HSE06 gives pyrite-type GeO2 a formation enthalpy of -1.45 eV per atom. In experiments on GeO2 (hexagonal, P3121), the formation enthalpy is -551 kJ/mol (298 K).